First-principles data

Calculations on the Ru$_{C}$ defect in 3C-carborundum (zero net charge) with r²SCAN + T-matrix (remark: not checked against measurements) yield a resonant frequency of phonon–defect scattering of 3.4 THz.